Hf4SiP (space group I422) | DFT-r2SCAN | average DOS within approximately ±0.2 eV of the Fermi level 0.309 states/eV per atom | directionally averaged bare plasma frequency 3.818 eV | bare in-plane plasma frequency ωp,ab 2.247 eV | c-axis Drude plasma frequency 5.801 eV | mean ρ0 × λ over crystal directions 20.52 10⁻¹⁶ Ω m² | ab-plane ρ × λ 46.32 10⁻¹⁶ Ω m²
Na3Ba2CaP2Bi (space group Amm2) | AM05 | cell volume per atom 29 Å³/atom
Ti3Mo5 (space group Amm2) | DFT-HSE06 | calculated energy band gap 0.0 eV
In2GaAl2As5 (space group I-4m2) | DFT-PBEsol | compression modulus 64 GPa